Computed values

With DFT-r2SCAN, we obtain for a free-standing 1.75 nm thick (100) film of CoSi (P213) (32 atomic layers, both faces Co/Si-terminated and cut 0.87 Å above the next Co/Si layer, with 5.2 O atoms/nm² adsorbed in an ordered layer on the top face, 300 K, current along the more conductive in-plane <100> axis, by projection on atomic spheres) (remark: magnetic here, unlike the bulk, perhaps spuriously) a relative contribution of atomic layer 24 from the top (cobalt) to the ballistic conductance of 7.3 %, a relative contribution of atomic layer 25 from the top (cobalt) to the ballistic conductance of 8.3 %, a relative contribution of atomic layer 26 from the top (silicon) to the ballistic conductance of 0.6 %, a relative contribution of atomic layer 27 from the top (silicon) to the ballistic conductance of 0.5 %, a relative contribution of atomic layer 28 from the top (cobalt) to the ballistic conductance of 7.8 % and a relative contribution of atomic layer 29 from the top (cobalt) to the ballistic conductance of 13.2 %.